Computed values

Q: What does HSE06 give for a (110) slab of CaMgSi₂O₆ (C2/c) (O termination above Ca, from the bulk band edges)?
A: The conduction band minimum below the vacuum level is 1.92 eV.

Q: What does r2SCAN give for a (101̄0) slab of La₃AgGeS₇ (P6₃) (S termination above S and La, from the bulk band edges)?
A: The conduction band minimum below the vacuum level is 3.62 eV.

Q: What does r2SCAN give for a (0001) slab of Mg₂SiO₄ (P3̄m1) (half a plane of Mg termination above O, from the bulk band edges)?
A: The conduction band minimum below the vacuum level is -1.13 eV.

Q: What does HSE06 give for a (101̄) slab of Cu₄Ga₃AlSe₈ (P1) (Cu₂GaAlSe₄ termination above Cu₂Ga₂Se₄, from the bulk band edges)?
A: The conduction band minimum below the vacuum level is 4.19 eV.

Q: What does HSE06 give for a (0001) slab of Ba₂MnB₆O₁₂ (R3̄) (Ba termination above B₃O₆, from the bulk band edges)?
A: The conduction band minimum below the vacuum level is -0.48 eV.

Q: What does r2SCAN give for a (101̄) slab of BaAu₂(SO₄)₄ (C2/m) (2 O termination above 2 O and S₂O₂, from the bulk band edges)?
A: The conduction band minimum below the vacuum level is 6.02 eV.

Task: estimate the r2SCAN+rVV10 result for the (10-1) surface of Na2CaP2S6·8H2O (C2/c) (ending in 4 H over S, from the bulk band edges).
Answer: conduction band minimum below the vacuum level 2.01 eV

Q: What does HSE06 give for a (201) slab of Ca₂Ge₇O₁₆ (P4̄b2) (O termination above Ge, from the bulk band edges)?
A: The conduction band minimum below the vacuum level is 2.97 eV.

Task: estimate the HSE06 result for the (0001) surface of CaMg2As2 (P-3m1) (ending in Mg over As, from the bulk band edges).
Answer: conduction band minimum below the vacuum level 2.02 eV

Task: estimate the r2SCAN result for the (101) surface of Ta2Co2AlSb (I-42d) (ending in Co over TaSb, Co and TaAl, from the bulk band edges).
Answer: conduction band minimum below the vacuum level 3.40 eV

Task: estimate the HSE06 result for the (33-1) surface of MgZn2Se3 (Cc) (ending in MgZn2Se3 over MgZn2Se3, from the bulk band edges).
Answer: conduction band minimum below the vacuum level 3.73 eV

Task: estimate the r2SCAN+rVV10 result for a (011̄1) slab of Na₂(NH₃)₂B₁₂H₁₂ (P3̄m1) (half a plane of H termination above half a plane of H and H₂B, from the bulk band edges).
Answer: conduction band minimum below the vacuum level 1.72 eV

Task: estimate the r2SCAN result for a (112̄0) slab of La₃FeSiS₇ (P6₃) (half a plane of Fe₂Si₂S₂ termination above 2 S, from the bulk band edges).
Answer: conduction band minimum below the vacuum level 3.77 eV

Task: estimate the HSE06 result for a (011) slab of La₁₁Y₅O₂₄ (C2) (3 O termination above 3 O and 6 O, from the bulk band edges).
Answer: conduction band minimum below the vacuum level 1.39 eV

Task: estimate the r2SCAN result for the (110) surface of Ba2SrBN3 (P4/mmm) (ending in Ba2SrBN3 over Ba2SrBN3, from the bulk band edges).
Answer: conduction band minimum below the vacuum level 1.13 eV

Q: What does r2SCAN+rVV10 give for a (101̄1) slab of Rb₄CdBr₆ (R3̄c) (Br termination above 2 Rb, from the bulk band edges)?
A: The conduction band minimum below the vacuum level is 1.98 eV.